First-principles data

[r²SCAN] Mg8AuAl2 (Immm): computed Eg = 0.00 eV
[HISS] Mg4NiO5 (#12): computed Eg = 6.44 eV
[HSE] Nb5Bi (Cmmm), (100) surface, 9.2 Å film: computed Eg = 0.00 eV
[r²SCAN] Mg4AgIn5 (P4/mmm): computed Eg = 0.00 eV